Simulation summary

orthorhombic Li2GeIrO6 (Pnn2) / r2SCAN / volume: 9.8 Å³/atom
orthorhombic OsO2 (Pnma) / r2SCAN / density: 11.84 g/cm^3 / cohesion energy: 5.53 eV per atom [measured: OsO2 (P42/mnm): density 11.37 g/cm³ (single crystal), cohesive energy 5.47 eV per atom (heats of formation)]
cubic PbCl2 (Fm-3m) / r2SCAN / clamped-ion permittivity ε_∞ computed with the r2SCAN functional: 4.29 [measured: PbCl2 (Pnma): electronic permittivity 4.5 (square of refractive index)]
trigonal ZrAl4C4 (P-3m1), spin polarisation off / r2SCAN / bulk elastic modulus: 184 GPa
hexagonal K3PtBe2As3 (P-62m) / the learned potential PET-MAD, at its own relaxed structure and not DFT's / MLIP-relaxed volume: 23.79 Å³/atom / MLIP formation energy (MLIP-relaxed structures): -0.450 eV per atom / ΔE_MLIP vs. competing phases (all phases MLIP-relaxed): 175 meV atom⁻¹
tetragonal Sr3Ga2O5Cl2 (I4/mmm) / r2SCAN / density: 4.99 g/cm^3 / formation energy with respect to competing phases: 39 meV atom⁻¹ / cohesion energy: 4.97 eV per atom
triclinic Si3H2(NH2)NCl6 (P1) / HSE06 / calculated E_g: 6.86 eV
tetragonal Na2MnKrI4 (I-42m) / r2SCAN / volume: 43.7 Å³/atom
orthorhombic CsBiCdTe3 (Cmcm) / HSE06 / net magnetic moment μ: 0.00 μB per atom
Cs2NaAlF6 (Fm-3m) / r2SCAN / clamped-ion permittivity ε_∞ computed with the r2SCAN functional: 2.23
rhombohedral YH2Cl (R-3m) / G0W0 with the Wannier-Mott model (from r²SCAN) / G0W0-BSE energy of the first direct exciton: 3.46 eV
orthorhombic LiMnCrF6 (Immm) / PBE / density: 2.85 g/cm^3 / cohesion energy: 4.43 eV per atom [measured: LiMnCrF6 (trigonal, P321): density 3.64 g/cm³ (pycnometry)]
K2ReI6 (Fm-3m) / r²SCAN+rVV10 / net magnetic moment μ: 0.00 μB per atom
orthorhombic La2SnOS4 (Pbam) / r2SCAN / formation enthalpy: -2.01 eV per atom
monoclinic KInSn2S6 (Cm) / r²SCAN+rVV10 / exothermicity of the O2 uptake reaction: 4.43 eV per molecule / relative mass taken up as O2 in the first step: 5.5 %
cubic CaLu3Au4 (Im-3m) / r2SCAN / bulk elastic modulus: 94 GPa
monoclinic LuHfO3F (P2_1) / HSE06 / calculated lowest direct bandgap: 6.27 eV / density: 9.75 g/cm^3 / formation energy with respect to competing phases: 62 meV atom⁻¹
Rb3Ca2Br7 (I4/mmm) / HSE06 / calculated lowest direct bandgap: 5.55 eV
hexagonal Hf2Zr3RhSb3 (P6_3/mcm) / r2SCAN / net magnetic moment μ: 0.00 μB per atom
orthorhombic La3Si2B12 (Cmmm) / r2SCAN / calculated E_g: 0.00 eV
Ba2CaMgSn2 (P-4m2) / HSE06 / calculated E_g: 0.16 eV
LiFeO2 (P41212) / r²SCAN+U / maximum on-site magnetic moment: 3.71 Bohr magnetons / spontaneous magnetization: 0.00 T / E(lowest non-FM order) − E(FM): -261.8 meV per magnetic atom [measured: LiFeO2 (tetragonal, I41/amd): ordered moment 4.5 μB (for Fe, 77 K)]
monoclinic ScOs2O6 (P2_1/c) / r2SCAN / net magnetic moment μ: 0.00 μB per atom
PbGeTeO6 (P312) / HSE06 / net magnetic moment μ: 0.00 μB per atom
triclinic Mg2ScRuO6 (P1) / r2SCAN / maximum on-site magnetic moment: 1.59 Bohr magnetons / spontaneous magnetization: 0.00 T / E(lowest non-FM order) − E(FM): -20 meV per magnetic atom
trigonal LiMn2SbO6 (P312) / r2SCAN / volume: 10.8 Å³/atom
triclinic Lu2Zr3O9 (P1) / r2SCAN (remark: without LO-TO splitting) / highest Γ-point phonon frequency: 693 cm-1
hexagonal Re2SiC (P6_3/mmc) / r2SCAN / volume: 11.9 Å³/atom
monoclinic Ba3Co2O6(O2) (P2/m) / r²SCAN+U / volume: 14.4 Å³/atom
AgFeIn4O8 (F-43m) / r²SCAN+U / maximum on-site magnetic moment: 3.93 Bohr magnetons / spontaneous magnetization: 0.00 T / E(lowest non-FM order) − E(FM): -12.6 meV per magnetic atom
tetragonal Mn18VO20 (P-42m) / HSE06 / E_g^HSE06: 1.25 eV
Tl4Cu2Fe4O9 (P-1), transition: Néel / PBE+U linear response, mean field / linear-response MFA antiferromagnetic transition temperature T_N: 1164 K